| Formula | Symmetry | System | Functional | Remark | Formation energy [eV] |
|---|---|---|---|---|---|
| Zr2RuGa8 | P4/mmm | neutral Zr vacancy, 44-atom cell, from the pure elements | PET-MAD-S 1.6 (machine-learned potential) | - | 2.16 |
| CaMg2Au2 | No. 123 | neutral Mg vacancy, 30-atom simulation cell, with respect to the elemental phases | DFT-HSE06 | doubtful: it includes the strain energy of another functional's geometry | 0.63 |